Computed values

Within PBEsol with a finer k-mesh on r2SCAN+rVV10 geometries, an MFM capacitor at V = 0 (film: Pca21 Hf0.5Zr0.5O2 (111), both electrodes: Ru (0001)) (6 cation planes thick, ordered alloy, hcp Ru strained to fit the film, abrupt single-domain model, polarization counted from cubic fluorite, with Ta in place of the metal of the electrode's first plane at its top interface) (remark: not checked against measurements; an electrode reconstructed) is found to have an energy difference between polarization states (up minus down) of 0.16 J/m2.

a shorted capacitor of polar (Pca21) ZrO2 (001) between Ti-ended TiN(111) electrodes (8 cation planes thick, rock-salt TiN strained to fit the film, abrupt single-domain model, polarization counted from cubic fluorite, with 1/2 O added and 1/2 H added for each outermost cation at its top interface) was studied in r2SCAN+rVV10 (remark: not checked against measurements), where its energy difference between polarization states (up minus down) equals -0.28 J/m2 and its first-order estimate of the voltage applied to the top electrode for equal stability of both polarities equals 0.29 V.